First-principles data

Compound; Symmetry; Case; Theory; Remark; Result
bare GaN (101̄0) substrate; -; "Cl atom (in Cl3Hf; bonded to Hf) of the adsorbed product of the step HfCl4 → HfCl3* + Cl*, areal coverage of 1.01 per square nanometer"; r2SCAN on r2SCAN+rVV10 geometries; the product may have lower forms; "Bader charge of Cl (ground state) -0.58 e; Bader charge of Cl (with the core hole, counting its charge) 0.11 e; adsorbate's gain of Bader electrons with the core hole (which overstates the charge transfer) 0.29"
Mo(PF₃)₄* on tetragonal MoSi₂(110) (Mo/Si termination); -; -; rev-vdW-DF2; this method missed its lab check; formation energy (against Mo(s), HF(g), PH3(g) and H2(g)) -9.41 eV
(Ca, Zr)-codoped w-Al₀.₇₅Sc₀.₂₅N with Ca on 8.33% and Zr on 8.33% of cation sites; -; 0 GPa, Al₂₈Sc₁₂Zr₄Ca₄N₄₈ quasirandom supercell, single configuration, one polar domain; PBEsol; the same calculation in r2SCAN+rVV10 missed its lab check; "piezoelectric constant d33 40.7 pm/V; piezoelectric constant d31 -14.8 pm/V; piezoelectric constant d15 -3.1 pm/V; piezoelectric constant d33,f of a clamped film (along c) 17.52 pm/V"
amorphous multicomponent oxide with In, Ga and Zn cations in a mole ratio of 1:3:2; -; "In atom (bonded to 6 O; 3.71 Å from the defect) at an O vacancy (charge 0; the missing O was bonded to 1 In and 3 Ga; nearest metals Ga at 1.4 Å, Ga at 1.5 Å, Ga at 2.4 Å, In at 2.4 Å and Ga at 3.2 Å)"; LAK on r2SCAN geometries; "such values missed their lab check, which had only other elements; a learned potential made the glass"; quadrupole coupling C_Q of ¹¹⁵In 180 MHz
amorphous multicomponent oxide with In, Ga and Zn cations in a mole ratio of 4:1:1; -; "O atom (bonded to 2 In and 1 Ga; 3.62 Å from the defect) at interstitial H (charge -1; as H on metal; nearest metals Zn at 1.8 Å, In at 1.8 Å, In at 2.8 Å, Ga at 2.9 Å and In at 3.0 Å)"; r²SCAN; "not checked against measurements; a learned potential made the glass; usually not the lowest form at this charge; without the cell's charged background, about 0.2 eV higher per unit of positive charge; with the core hole its sign may differ"; "initial-state O 1s binding-energy shift (relative to its element's mean in the defect-free film) 0.03 eV; initial-state O 1s binding-energy shift (relative to the same atom without the defect) -0.04 eV"
CH₂CHCHCH₂(a) → CH₂CHCCH₂(a) + H(a) on the Mo(110) facet; -; -; harmonic transition-state theory on RPBE//rev-vdW-DF2; -; "log10 of the forward rate constant in s⁻¹ (200 °C) 10.3; log10 of the forward rate constant in s⁻¹ (300 °C) 10.8; log10 of the forward rate constant in s⁻¹ (400 °C) 11.2; log10 of the backward rate constant in s⁻¹ (300 °C, per site at unit coverages) 5.2; log10 of the reaction probability per collision from the gas (300 °C) 0.0"
Ir Σ5 (001) twist GB (fcc) with O; -; solute coverage of one atom per 0.74 nm²; PBEsol; only its sign in r2SCAN was checked against measurements; Rice-Wang change in the work of separation per solute atom (negative if embrittling) (solute at its most stable site on either fracture surface) -2.70 eV
surface obtained by adding 1.4 Cl atoms per nm² to the bare (100) face of TiN; -; recoil ejection of Cl from the surface, outermost Cl coordinated to 1 Ti of the surface, one run after a 4.477 eV kick straight out along the normal, lateral cell area 0.71 nm², 0 K; r2SCAN molecular dynamics; the fragment may still share charge with the slab where its flight was stopped; "kinetic energy of the Cl along the normal (at 10.5 fs) 3.89 eV; kinetic energy of the Cl along the normal (at 22.88 fs) 2.99 eV; kinetic energy of the Cl along the normal (at 37.06 fs) 2.29 eV; kinetic energy of the Cl along the normal (at 50.33 fs) 1.89 eV; kinetic energy of the Cl along the normal (at 67.17 fs) 1.63 eV"
tetragonal Al₃Nb (niobium trialuminide); I4/mmm, No. 139; randomly placed interstitial O atoms, 3.1 point defects per 100 sites of the D0₂₂ lattice; LDA on PBEsol geometries; -; density of states at the Fermi level 0.12 states/(eV atom)
gas-phase reaction AlEt2Cl → AlEt2 + Cl; -; -; ωB97M(2)//PBE0-D3(BJ); not checked against measurements; bond dissociation enthalpy at 298 K 513.9 kJ/mol
gas-phase ion-pair formation e⁻ + Rh(NMe2)3 → Rh(NMe2)2⁺ + NMe2⁻ + e⁻; -; -; B2GP-PLYP-D3(BJ)//ωB97X-D3(BJ); "not checked against measurements; the double hybrid and the other functionals disagree; a ground state's spin is unsure"; thermochemical threshold energy at 0 K 9.41 eV
monoclinic hafnium(IV) oxide; -; pair made of a carbon substitutional on oxygen and a fluorine substitutional on oxygen, charge 0, spin 1/2, on the O site with 4 Hf at a mean 2.20 Å and the O site with 3 Hf at a mean 2.08 Å, about C1 symmetry, nucleus: Hf with 5 O at 2.02 to 2.27 Å, 1 C at 2.19 Å and 1 F at 2.34 Å, 2.19 Å from the atom with the most spin; HSE06; "this charge is never the stable one; the isotropic part lacks core polarization"; "principal ¹⁷⁷Hf hyperfine value (smallest in size) 22.7 MHz; principal ¹⁷⁷Hf hyperfine value (middle in size) 24.5 MHz; principal ¹⁷⁷Hf hyperfine value (largest in size) 38.6 MHz"